Computed values

[GW (G0W0 from r²SCAN)] Mg3Cd2Zn3O8 in No. 8: theoretical largest gap near E_F = 1.915 eV, theoretical E_LUMO − E_HOMO = 1.915 eV
[r2SCAN meta-GGA] Ga6Ge5 in No. 167, neutral Ge-on-Ga antisite (Ge(Ga)), gallium-rich, 44 atoms/cell (remark: doubtful): energy of formation = 0.72 eV